CuPt₃Al₈ in Pm-3m by HSE06 → formation energy per atom -0.8 eV per atom
LaCuP in P6₃/mmc by PBEsol → formation energy per atom -1.1 eV per atom
Sc2MnRu3Si4 in C222 by LDA (remark: doubtful: it includes the strain energy of another functional's geometry) → formation energy per atom -0.7 eV per atom
La₂RhNi₂ in Immm by PBEsol → formation energy per atom -0.4 eV per atom